Within PBE, a Mo_Ta center in Li₂TaNbO₆ (R3) (1 in every 4 substituted) is found to have a theoretical widest band gap in the vicinity of the Fermi level of 2.547 eV and a theoretical energy of the lowest unoccupied state relative to the highest occupied state of 0.000 eV.
An Ag_Ca center in CaMgF₄ (P4/mmm) (1 in every 4 substituted) was studied in vdW-DF2, where its theoretical widest band gap in the vicinity of the Fermi level equals 4.792 eV and its theoretical energy of the lowest unoccupied state relative to the highest occupied state equals 0.000 eV.